{"compound": "α-In2Se3-structured In2Te3 single layer", "system": "whole-layer polarization reversal at constant lattice, at s = 0 the fourfold-coordinated metal lies below and the sixfold above, s the path length counting all atoms", "method": "r2SCAN+rVV10", "remark": "not checked against measurements", "electrostatic potential jump across the slab at s = 2.13 Å, top minus bottom vacuum [V]": -0.47, "electrostatic potential jump across the slab at s = 2.43 Å, top minus bottom vacuum [V]": -0.29, "electrostatic potential jump across the slab at s = 2.71 Å, top minus bottom vacuum [V]": 0.00}